DFT results

Q: What does r2SCAN give for HfNbRe2 intermetallic (C2/m, No. 12)?
A: The average distance from the Hf site to its 8 nearest neighbors is 2.785 Å.